{"compound": "Mn4AlGe", "space_group": "Pmc21", "system": "Ga substituting for Al, 1 in 4", "method": "HSE06", "density of electronic states g(E) within roughly 0.4 eV on either side of the Fermi level [states/eV per atom]": 0.346, "near-E_F spin polarization [%]": -24.68, "total magnetization of the cell [Bohr magnetons]": 63.88, "maximum spin magnetic moment on a single atom [Bohr magnetons]": 4.192}
{"compound": "HfAu5Zn4", "space_group": "P4/mmm", "system": "Ga substituting for Zn (site 1 of 2), 1 in 16", "method": "BEEF-vdW", "density of electronic states g(E) within roughly 0.4 eV on either side of the Fermi level [states/eV per atom]": 0.388}
{"compound": "orthorhombic C1 N1 Ta2", "space_group": "Cmc21, No. 36", "system": "substitutional S on the N site (S_{N}), 1 in 8", "method": "HSE06", "density of electronic states g(E) within roughly 0.4 eV on either side of the Fermi level [states/eV per atom]": 0.413}
{"compound": "rhombohedral Ga2 Ir2 Ta2 Zr1", "space_group": "R-3m, No. 166", "system": "neutral Ir vacancy (V_{Ir}), 28-atom cell", "method": "MS0", "density of electronic states g(E) within roughly 0.4 eV on either side of the Fermi level [states/eV per atom]": 0.536}
{"compound": "monoclinic ordered In1.5Ga0.5S2Te", "space_group": "Cm, No. 8", "system": "neutral In vacancy (V_{In}) (site 3 of 3), 30-atom cell", "method": "r²SCAN", "remark": "doubtful: a missing or small moment may come from starting with too little spin, or none", "density of electronic states g(E) within roughly 0.4 eV on either side of the Fermi level [states/eV per atom]": 0.159}
{"compound": "cubic Mo7 Nb9", "space_group": "Pm-3m, No. 221", "system": "substitutional Sn on the Nb site (Sn_{Nb}) (next to 7 Mo and 1 Nb), 1 in 18", "method": "PBEsol", "density of electronic states g(E) within roughly 0.4 eV on either side of the Fermi level [states/eV per atom]": 0.761}
{"compound": "tetragonal Al1 Ge3 La2 Pt4", "space_group": "P-4m2, No. 115", "method": "PBEsol", "density of electronic states g(E) within roughly 0.4 eV on either side of the Fermi level [states/eV per atom]": 0.569}
{"compound": "La2Pt8P", "space_group": "Cm", "system": "neutral Pt vacancy (site 1 of 5), 33-atom cell", "method": "HSE06", "density of electronic states g(E) within roughly 0.4 eV on either side of the Fermi level [states/eV per atom]": 0.351}
{"compound": "tetragonal Cu3 O2 Se2 Sr2", "space_group": "I4/mmm, No. 139", "method": "HSE12", "remark": "doubtful: a missing or small moment may come from starting with too little spin, or none", "density of electronic states g(E) within roughly 0.4 eV on either side of the Fermi level [states/eV per atom]": 0.157}
{"compound": "tetragonal Ag1 Ba1 Pd1 Sb2", "space_group": "P4/nmm, No. 129", "system": "neutral Ba vacancy (V_{Ba}), 30-atom cell", "method": "OFR2", "density of electronic states g(E) within roughly 0.4 eV on either side of the Fermi level [states/eV per atom]": 0.430}
{"compound": "ZrTe2", "space_group": "P63mc", "system": "Y substituting for Zr, 25% Y", "method": "TM", "density of electronic states g(E) within roughly 0.4 eV on either side of the Fermi level [states/eV per atom]": 0.383}
{"compound": "Co2WSi2", "space_group": "I4/mmm", "method": "BEEF-vdW", "density of electronic states g(E) within roughly 0.4 eV on either side of the Fermi level [states/eV per atom]": 0.718}
{"compound": "orthorhombic Al3 W1", "space_group": "Pmm2, No. 25", "system": "neutral W-on-Al antisite (W_{Al}) (site 2 of 3), 32-atom cell", "method": "PBEsol", "density of electronic states g(E) within roughly 0.4 eV on either side of the Fermi level [states/eV per atom]": 0.381}
{"compound": "Ti4GeC2P", "space_group": "P-6m2", "method": "PBEsol", "density of electronic states g(E) within roughly 0.4 eV on either side of the Fermi level [states/eV per atom]": 0.416}
{"compound": "Pd3PtGe2", "space_group": "C2/c", "method": "HSEsol", "density of electronic states g(E) within roughly 0.4 eV on either side of the Fermi level [states/eV per atom]": 0.149}
{"compound": "hexagonal La10 Sb3 Sn3", "space_group": "P-62m, No. 189", "system": "neutral Sn vacancy (V_{Sn}), 32-atom cell", "method": "r²SCAN", "density of electronic states g(E) within roughly 0.4 eV on either side of the Fermi level [states/eV per atom]": 1.034}